First-principles data

According to HSE06 on r²SCAN geometries, an O atom (bonded to 2 Ga and 1 Zn; 2.89 Å from the defect) at an O vacancy holding one H (charge +1; as H on metal; the missing O was bonded to 1 In, 2 Ga and 1 Zn; nearest metals Ga at 1.9 Å, Ga at 2.2 Å, In at 2.3 Å, Zn at 2.5 Å and Ga at 3.0 Å) in amorphous InGaZnO4 of low density (4.75 g/cm³) (remark: such values missed their lab check; a learned potential made the glass) has a C_Q(¹⁷O) of 5.20 MHz.